First-principles data

LaMnRuSi2 [I-4m2, #119] by r2SCAN meta-GGA → Drude plasma frequency 3.41 eV, square root of the mean-square Fermi velocity 5.28 ×10⁵ m/s, ρ0 × λ 22.8 ×10⁻¹⁶ Ω m², minimum plasma frequency 3.14 eV, maximum Drude plasma frequency 3.89 eV, resistivity × MFP along the best axis 18.2 ×10⁻¹⁶ Ω m²